Formula, Case, Functional, Remark, Result
Si diffusion along the Σ9 (114)[1-10] STGB in bcc W, -, RPBE, the same calculation in r2SCAN missed its lab check, "energy difference between substitutional Si and the most stable state of Si there 0.00 eV; energy of the Si_W–V_W pair relative to the most stable Si state there 1.72 eV; relative energy of the Si interstitial or interstitialcy, referenced to the most stable Si state there 0.39 eV"
Si diffusion along the coincidence interface of Mo(110) with Si-terminated 3C-SiC(111), "matched at 6:5 surface cells, rotated by 19.5°, SiC strained by 2.3% and 0.2%", r²SCAN, this method missed its lab check; an idealized interface, energy difference between substitutional Si and the most stable state of Si there 0.00 eV